Simulation summary

According to DFT (PBEsol), Ba4TiSn3O12 (space group Im-3m) (remark: doubtful: it includes the strain energy of another functional's geometry) has a mixing energy relative to BaTiO3 and BaSnO3 in the R3m structure of -2.320 meV per atom.